Computed values

PBE0 run on HfZrO4 [Pc], Si on Hf's site next to W on Hf's site, an ordered alloy (remark: some electrons of Si_Hf–W_Hf(-3) may be the host's own) finished: ε(3-/-) − E_v = 5.43 eV
HSE run on Mg3CdTe4 [P-43m], cadmium vacancy (VCd) finished: ε(2-/-) − E_v = 1.09 eV, E_c − ε(2-/-) = 1.67 eV